When the reaction MoCl4* → MoCl3* + Cl* (further dissociation; following MoCl5 → MoCl4* + Cl*; the grafted Mo is bonded to three Rh of the surface) on unpassivated Rh(111) surface (in-plane supercell area 0.99 nm²) is calculated with r2SCAN+rVV10 (remark: r2SCAN+rVV10's magnetism here may be an artefact), the Bader charge of the reacting Rh atom at the transition state is 0.05 e, the Bader charge of the reacting Mo atom at the transition state is 1.41 e and the Bader charge of the reacting Cl atom at the transition state is -0.46 e.